First-principles data

With HSE06, we obtain for Au1 La1 Sb1 (P3m1) a formation energy of -1.06 eV/atom.
With PBEsol, we obtain for CrW3Si8 (C222) a formation energy of -0.34 eV/atom.